According to r²SCAN+rVV10, ferroelectric orthorhombic HfO2(100)/monoclinic LuNbO4(010) has a work of separation W_sep of 2.42 J/m², a minimum distance across the interface d_min of 2.21 Å and an interface dipole potential step ΔV of 0.455 eV. At the r²SCAN+rVV10 level, face-centered cubic Al(111)/orthorhombic Al4CO4(110) (remark: this method failed a lab check: work of separation) shows a work of separation W_sep of 0.938 J/m². According to r²SCAN+rVV10, face-centered cubic Al(100)/cubic C(100) has a minimum distance across the interface d_min of 1.96 Å. According to r²SCAN+rVV10, copper germanium telluride (Cu2GeTe3) (space group Imm2) has a total magnetic moment per atom of 0.00 μ_B/atom. According to r²SCAN+rVV10, YOI on HfSe3 has an E_b of 13.2 meV/Å^2, an interfacial distance of 3.72 Å and a potential step due to the interface dipole of -0.0347 eV. According to r²SCAN+rVV10 with HSE06 band edges, Pnma Fe3C(110) on P-3m1 BaMg2As2(10-11), fit 2 (remark: this method failed a lab check: a barrier's change between two metals on one substrate) has an n-type SBH of 0.392 eV and a p-type SBH of 1.18 eV. At the r²SCAN+rVV10 level, P4/mcc TaTe4(110) on Fm-3m LaN(100) shows a minimum distance across the interface d_min of 2.12 Å and an interface dipole potential step ΔV of 1.02 eV. At the r²SCAN+rVV10 level, rutile-type RuO2(100)/MgCu2-type NdPt2(110) shows a work of separation W_sep of 3.26 J/m², a minimum distance across the interface d_min of 2.16 Å and a work function difference (film minus the substrate) of 2.72 eV. At the r²SCAN+rVV10 level, tetragonal Hf5Te4(100)/cubic LaPb3(100) shows a work of separation W_sep of 0.805 J/m², a minimum distance across the interface d_min of 2.98 Å and a work function difference (film minus the substrate) of 0.0526 eV. At the r²SCAN+rVV10 with HSE06 band edges level, 3C-Ag(100) on tetragonal Ba2PbO4(001) (remark: this method failed a lab check: a barrier's change between two metals on one substrate) shows an n-type SBH of 0.0178 eV and a p-type SBH of 2.39 eV. At the r²SCAN+rVV10 level, rhombohedral Ti5Al2C3(0001)/spinel ZnCr2O4(111) shows a minimum distance across the interface d_min of 1.89 Å and an interface dipole potential step ΔV of 0.361 eV. According to r²SCAN+rVV10, trigonal HfS2(0001)/tetragonal SrS2(001) has a work of separation W_sep of 0.193 J/m², a minimum distance across the interface d_min of 3.33 Å and an interface dipole potential step ΔV of 0.159 eV. According to r²SCAN+rVV10 with HSE06 band edges, a vertical HgI2/InSe heterostructure of monolayers has a conduction band offset ΔE_c (positive if lower in the bottom layer) of 0.193 eV. According to r²SCAN+rVV10 with HSE06 band edges, cubic BaMoO3(100) on hexagonal BaAgP(10-10) (remark: this method failed a lab check: a barrier's change between two metals on one substrate) has an n-type SBH of 0.360 eV and a p-type SBH of 0.375 eV. At the r²SCAN+rVV10 level, cubic HfW2(111)/hexagonal Ru(0001) shows a work of separation W_sep of 5.97 J/m², a minimum distance across the interface d_min of 2.65 Å and a work function difference (film minus the substrate) of -0.0843 eV. At the HSE06+SOC level, a Cd0.6875Zn0.3125Se/Hg0.4375Zn0.5Mg0.0625Se0.8125Te0.1875 heterostructure, strained to InP (001) shows a conduction band offset ΔE_c (positive if lower in the first layer) of -0.285 eV, a valence band offset ΔE_v (positive if lower in the second layer) of -0.391 eV, a computed bandgap of the first layer of 1.56 eV and a computed bandgap of the second layer of 0.881 eV.